DFT results

compound  functional  remark  log10 of the forward rate coefficient in s⁻¹ at 200 °C  log10 of the forward rate coefficient in s⁻¹ at 300 °C  log10 of the forward rate coefficient in s⁻¹ at 400 °C
*TaBr3 → *TaBr2 + *Br on TaSi2(10-12) (Si-terminated)  harmonic transition-state theory on RPBE//rev-vdW-DF2  the surface itself rearranges  10.9  11.2  11.4